crystal  system  functional  remark  energy of reaction for ligand uptake [eV]
uncovered monoclinic ZrO<sub>2</sub> (-111)  reaction Zr(SCH3)* + CH3SH(g) → Zr(SCH3)2* + H* (on O) at a top Zr atom (originally bonded to 6 O), 1.33 nm² cell  ωB97M-V//r²SCAN+rVV10  not checked against measurements; a state may be metastable  -1.39